First-principles data

1. InGaZnO4 (amorphous), O atom (bonded to 1 In and 2 Ga; 2.74 Å from the defect) at an O vacancy (charge 0; the missing O was bonded to 1 In and 2 Ga; nearest metals Ga at 1.9 Å, In at 2.2 Å, Ga at 3.0 Å, In at 3.0 Å and Zn at 3.5 Å): r²SCAN (remark: such values missed their lab check; a learned potential made the glass; includes a lasting rearrangement of the glass) ¹⁷O QCC (C_Q) 5.01 MHz, quadrupolar asymmetry parameter ηQ 0.27